Computed values

bond-breaking step SiH$_{4}$* → SiH$_{3}$* + H* on bromine-precovered molybdenum (110), 3.6 Br nm⁻², supercell area of 1.12 nm²
functional: rev-vdW-DF2
remark: this method missed its lab check on clean surfaces' barriers
E$_{TS}$ − E(gas-phase reactant): -2.14 eV

formation of cyclo[CH$_{2}$CH$_{2}$CH$_{2}$CH$_{2}$CH$_{2}$CH]* and H* from cyclo[CH$_{2}$CH$_{2}$CH$_{2}$CH$_{2}$CH$_{2}$CH$_{2}$]* on the Ru(10$\bar{1}$5) facet
functional: RPBE//rev-vdW-DF2
E$_{TS}$ − E(gas-phase reactant): 1.01 eV